Computed values

With HSE06@PBE, we obtain for NaNbS2 [P63/mmc] a computed Eg of 0.99 eV.
With HSE06, we obtain for WNb2Al [P4/mmm] a computed Eg of 0.00 eV.
With DSH, we obtain for Ra4AsP3H4 [R3m] a computed Eg of 2.10 eV.
Calculations on MgTaCu2 [P4/mmm] with HSE06 yield a computed Eg of 0.00 eV.